compound & space group & theory & result \\
\hline
AgCuGa2Te3Se & Pc & PBEsol & shear modulus (Hill average) 20.21 GPa; Young's modulus (Hill average) 53.83 GPa; highest zone-centre vibration of the computed cell 235.1 cm⁻¹; energy relative to the P1 order with 67% unlike pairs 26.85 meV/atom; Poisson's ratio (Hill average) 0.332; longitudinal speed of sound in a polycrystal 3.677 km/s \\
FePtAs₆ & C2/m & PET-OMat-S (machine-learned potential) & shear modulus (Hill average) 75.65 GPa; Young's modulus (Hill average) 186.3 GPa; Poisson's ratio (Hill average) 0.232; longitudinal speed of sound in a polycrystal 5.322 km/s; transverse speed of sound in a polycrystal 3.146 km/s; elastic Debye temperature 388.7 K \\